Simulation summary

r²SCAN on HSE06 geometries predicts that titanium on the hafnium site adjacent to lutetium on the hafnium site (Ti_{Hf}–Lu_{Hf}) in monoclinic HfO2 (charge +2, spin 3/2, about C1 symmetry, nucleus: O with 3 Hf at 2.03 to 2.19 Å, 4.03 Å from the atom with the most spin) (remark: in a test radical the isotropic part was over 25% off the all-electron value) has an isotropic hyperfine parameter a for ¹⁷O of -6.88 MHz and a uniaxial hyperfine constant b of the oxygen-17 nucleus (A∥ = a + 2b) of -5.27 MHz.